Computed values

When the reaction Ni(Me-amd)2* → Ni(CH3NC(CH3)NCH2)(Me-amd)* + H* on Ni/Si-terminated NiSi(111) precovered with 7.8 Ni per nm² (1.54 nm² cell, Me-amd: N,N'-dimethylacetamidinate) is calculated with r2SCAN+rVV10//rev-vdW-DF2 (remark: the same calculation in rev-vdW-DF2 missed its lab check on clean surfaces' barriers; the surface itself rearranges), the forward barrier Ea,fwd, referenced to the adsorbed reactant is 0.56 eV, the transition-state energy referenced to the vapour-phase reactant is -4.35 eV and the difference in gas-referenced transition-state energy between the covered and clean surfaces (covered − clean) is -0.50 eV.

We ran r2SCAN+rVV10//rev-vdW-DF2 on the reaction Al(acac)Cl* → AlCl* + acac* on Al/Cu-terminated η2-CuAl(001) (axes b < c < a) (acac: acetylacetonate) (remark: the same calculation in rev-vdW-DF2 missed its lab check) and found that its forward barrier Ea,fwd, referenced to the adsorbed reactant is 1.93 eV.

When the dissociation of adsorbed CoH(PF₃)₄ into adsorbed Co(PF₃)₄ and H on Co/Si-terminated CoSi(100) with 5.1 preadsorbed P atoms per nm² (periodic surface cell of 1.56 square nanometres) is calculated with RPBE//rev-vdW-DF2 (remark: the reactant is unbound in this method, so this means little), the forward barrier Ea,fwd, referenced to the adsorbed reactant is 1.63 eV.

We ran optB88-vdW//rev-vdW-DF2 on CH₃CH₂OH* → CH₃CH₂O* + H* on Ir(111) at a MeCp precoverage of 1.9 nm⁻² (periodic surface cell of 1.61 square nanometres) (remark: the same calculation in rev-vdW-DF2 missed its lab check on clean surfaces' barriers) and found that its forward barrier Ea,fwd, referenced to the adsorbed reactant is 0.65 eV and its reverse activation energy relative to the separately adsorbed products is 0.56 eV.

We ran optB88-vdW//rev-vdW-DF2 on the reaction AlCpI2* → AlCpI* + I* on Al-terminated NiAl(100) (remark: the same calculation in rev-vdW-DF2 missed its lab check; an adsorbate's ring lies on the surface, and has nearly left its metal) and found that its forward barrier Ea,fwd, referenced to the adsorbed reactant is 0.11 eV.

When the reaction SiH3Cl* → SiH2Cl* + H* on Si-terminated CoSi2(111) precovered with 5.4 Co per nm² (1.12 nm² cell) is calculated with r2SCAN+rVV10//rev-vdW-DF2 (remark: the same calculation in rev-vdW-DF2 missed its lab check on clean surfaces' barriers; may include the slab's own magnetism; an adsorbed state may be short-lived; it may split as it lands; DFT didn't follow the whole path), the forward barrier Ea,fwd, referenced to the adsorbed reactant is 0.01 eV.

We ran rev-vdW-DF2 on the reaction Ru(hfac)2(CO)2* → Ru(hfac)2(CO)* + CO* on Ru(0001) precovered with 12.6 Si per nm² (1.59 nm² cell, hfac: hexafluoroacetylacetonate) (remark: this method missed its lab check on clean surfaces' barriers; an adsorbed state may be short-lived; the layer has a lower arrangement that the search missed; the surface itself rearranges; the search may have missed a lower arrangement of the layer) and found that its forward barrier Ea,fwd, referenced to the adsorbed reactant is 0.99 eV.

We ran rev-vdW-DF2 on the loss of one F atom from adsorbed BHF₂ to the Rh(100) surface, leaving BHF* and F* (remark: this method missed its lab check; the path may rise further; only an estimate, as no saddle converged; further bonds break past the saddle; the top lies below the separated reactants or products) and found that its forward barrier Ea,fwd, referenced to the adsorbed reactant is 0.01 eV and its transition-state energy referenced to the vapour-phase reactant is -0.09 eV.

We ran optB88-vdW//rev-vdW-DF2 on the reaction Ni(CH2CHCH2)(Cp)* → Ni(Cp)* + CH2CHCH2* on Ni-terminated δ-Ni2Si(100) (axes b < a < c) precovered with 5.7 CH3 per nm² (periodic surface cell of 1.05 square nanometres) (remark: the same calculation in rev-vdW-DF2 missed its lab check on clean surfaces' barriers; the layer rearranges into a higher form than its reference, and a lower one may exist) and found that its forward barrier Ea,fwd, referenced to the adsorbed reactant is 1.19 eV and its transition-state energy referenced to the vapour-phase reactant is 0.32 eV.

When loss of C₂H₅ from adsorbed Al(C₂H₅)₃, giving Al(C₂H₅)₂* and C₂H₅*, on Al-terminated Al₃Ti(110) already carrying 2.9 N(CH₃)₂ per nm² (periodic surface cell of 1.4 square nanometres) is calculated with optB88-vdW//rev-vdW-DF2 (remark: the same calculation in rev-vdW-DF2 missed its lab check on clean surfaces' barriers; it may split as it lands), the forward barrier Ea,fwd, referenced to the adsorbed reactant is 0.48 eV.

We ran optB88-vdW//rev-vdW-DF2 on the surface reaction CH₃C(CH)O_ads → CH₃CO_ads + CH_ads over Pt(111) (remark: the same calculation in rev-vdW-DF2 missed its lab check) and found that its forward barrier Ea,fwd, referenced to the adsorbed reactant is 0.90 eV.

We ran RPBE//rev-vdW-DF2 on CH₄* → CH₃* + H* on the Mo/Si-terminated (110) surface of tetragonal MoSi₂ (remark: the reactant is unbound in this method, so this means little) and found that its forward barrier Ea,fwd, referenced to the adsorbed reactant is 1.05 eV.

When the reaction Al(CH3)F2* → AlF2* + CH3* on Al-terminated D023-ZrAl3(110) is calculated with r2SCAN+rVV10//rev-vdW-DF2 (remark: the same calculation in rev-vdW-DF2 missed its lab check; the top lies below the separated reactants or products), the forward barrier Ea,fwd, referenced to the adsorbed reactant is 0.44 eV and the transition-state energy referenced to the vapour-phase reactant is -1.82 eV.

When the elementary step H₂* → 2 H* on the Al/Co-terminated (110) surface of CoAl bearing 3.3 preadsorbed N(CH₃)₂ per nm² (periodic surface cell of 0.91 square nanometres) is calculated with rev-vdW-DF2 (remark: this method missed its lab check on clean surfaces' barriers; the saddle is mainly another motion than the bond's breaking), the forward barrier Ea,fwd, referenced to the adsorbed reactant is 0.12 eV, the reverse activation energy relative to the separately adsorbed products is 1.52 eV and the transition-state energy referenced to the vapour-phase reactant is 0.03 eV.

When the reaction Co(CH3CH(CH2)NC(CH3)NCH(CH3)CH3)(iPr-amd)* → Co(iPr-amd)* + CH3CH(CH2)NC(CH3)NCH(CH3)CH3* on Co(0001) (iPr-amd: N,N'-diisopropylacetamidinate) is calculated with rev-vdW-DF2 (remark: this method missed its lab check; the barrier may be far too high, as the path may not begin at the reactant's lowest pose), the forward barrier Ea,fwd, referenced to the adsorbed reactant is 0.60 eV.

We ran r2SCAN+rVV10//rev-vdW-DF2 on the reaction Mo(CH2CHCH2)Cp(CO)2* → Mo(CH2CHCH2)Cp(CO)* + CO* on Mo(110) precovered with 9.1 CO per nm² (1.75 nm² cell) (remark: the same calculation in rev-vdW-DF2 missed its lab check on clean surfaces' barriers) and found that its forward barrier Ea,fwd, referenced to the adsorbed reactant is 1.43 eV and its difference in gas-referenced transition-state energy between the covered and clean surfaces (covered − clean) is 3.36 eV.